Calculated properties

Pm-3m LaZn(111) on I41/amd CaCrO4(110); r2SCAN+rVV10; shortest nearest-neighbour distance across the interface 2.12 Å; interface dipole potential -2.68 eV
orthorhombic Bi<sub>2</sub>TeO<sub>5</sub>(100) covered by hexagonal Mg(0001); r2SCAN+rVV10; shortest nearest-neighbour distance across the interface 2.03 Å; interface dipole potential 0.696 eV